{"formula": "underdense amorphous InGaZnO4 of density 5.24 g/cm³", "case": "Ga atom (bonded to 4 O at 1.85 to 1.88 Å), defect-free, quenched sample 1", "xc": "HSE06 on r2SCAN geometries", "remark": "such values missed their lab check; a learned potential made the glass", "⁷¹Ga quadrupolar coupling constant C_Q [MHz]": 4.9}
{"formula": "amorphous Ga2O3", "case": "Ga atom (bonded to 4 O; 4.00 Å from the defect) at an O vacancy (charge 0; the missing O was bonded to 3 Ga; nearest metals Ga at 1.2 Å, Ga at 1.9 Å, Ga at 2.5 Å, Ga at 3.3 Å and Ga at 3.4 Å)", "xc": "r2SCAN", "remark": "such values missed their lab check; a learned potential made the glass; includes a lasting rearrangement of the glass", "⁷¹Ga quadrupolar coupling constant C_Q [MHz]": -19.3, "EFG asymmetry parameter η": 0.13}
{"formula": "amorphous In-Ga-Zn-O (In:Ga:Zn = 1:3:2)", "case": "Ga atom (bonded to 4 O and 1 H; to 4 O without the defect; 1.83 Å from the defect) at an O vacancy holding one H (charge +1; as H on metal; the missing O was bonded to 1 In, 1 Ga and 2 Zn; nearest metals Ga at 1.8 Å, Zn at 1.9 Å, In at 2.4 Å, Zn at 2.6 Å and Ga at 3.6 Å)", "xc": "r2SCAN", "remark": "such values missed their lab check; a learned potential made the glass", "⁷¹Ga quadrupolar coupling constant C_Q [MHz]": 14.7, "EFG asymmetry parameter η": 0.88}